Q: What does PBEsol give for ordered Cd0.75Zn0.25O (Pm-3m) (remark: doubtful)?
A: The DOS near EF (about ±0.2 eV) is 0.051 states/eV per atom.

Q: What does optB88-vdW give for RuCoNiSi6 (P3m1) (+1.5% biaxial strain in the (0001) plane, other dimensions held)?
A: The DOS near EF (about ±0.2 eV) is 0.391 states/eV per atom.